DFT results

According to PET-OMAD-S (machine-learned potential), PtGe2 (space group #191) has an energy relative to the Pnnm structure of 593.1 meV/atom.
At the PBE level, α-Ti (remark: without LO-TO splitting) shows a highest zone-center phonon of 180 cm⁻¹.
At the PET-OMAD-S (machine-learned potential) level, Zr3Mo2AlN6 (space group #156) (uniaxially strained by -1.5% along [0001]) shows a volume of 11 Å³ per atom.
At the PBEsol level, Cr3FeSi4 (space group #146) (remark: doubtful) shows a largest spin moment on one atom of 0.787 μB.
According to MACE-MPA-0+D3(BJ) (machine-learned potential), Sc2InAl2N5 (space group #139) (uniaxially strained by +1% along [001]) has a volume of 11 Å³ per atom.
According to MACE-MPA-0 (machine-learned potential), TaSiC2 (space group #115) has a shear modulus (Hill average) of 40.22 GPa, a Young's modulus (Hill average) of 111.0 GPa, an elastic constant C11 of 260.1 GPa, an elastic constant C12 of 76.88 GPa, an elastic constant C13 of 115.0 GPa and an elastic constant C33 of 252.4 GPa.
At the PBE+D3(BJ) level, TiSeTe (space group #164) (biaxial ε_∥ = -2%, (0001) plane) shows a strain normal to the (0001) plane of 2.324 %.
According to PBE, SrBi2O6 (space group #162) (uniaxially strained by +1.5% along [0001]) has a calculated band gap of 1.3 eV. Measurements on unstrained SrBi2O6 (P-31m) find an optical gap of 2.0 eV (diffuse reflectance).
According to PBEsol, ScGaN2 (space group R-3m) (+1% biaxial strain in the (0001) plane) (remark: without LO-TO splitting) has a highest zone-center phonon of 626 cm⁻¹.
According to GFN1-xTB (tight binding), Ga3AlP4 (space group #25) has a volume of 22 Å³ per atom.
According to LDA (VWN), LiCaGa (space group #187) (biaxial ε_∥ = -2.4%, (0001) plane) (remark: doubtful) has a density of states within about 0.2 eV of the Fermi level of 0.960 states/eV per atom.
At the WC level, Ag2AuAsCl6 (space group #225) shows a calculated band gap of 0.0 eV.
According to SevenNet-0 (machine-learned potential), IrO2 (space group #205) has a bulk modulus of 277 GPa.
According to WC, CoSe (space group #194) has a density of states within about 0.2 eV of the Fermi level of 0.927 states/eV per atom and a mean Fermi velocity of 3.239 10⁵ m/s.
At the PBE+D3(BJ) level, Nb2S3Se (space group #156) shows a density of 5.172 g/cm³, a mean distance to the nearest neighbour of 2.485 Å, a lattice constant a of 3.331 Å, a lattice constant c of 12.06 Å and a mean distance from the Nb site to its 6 nearest neighbours of 2.497 Å.
At the MS2 level, a two-dimensional (2D) nanosheet of GeC (uniaxial strain of +1.6% parallel to the shortest primitive vector) shows an energy relative to the unstrained cell of 5.155 meV/atom and a uniaxial stress, positive in tension of 2.314 N/m.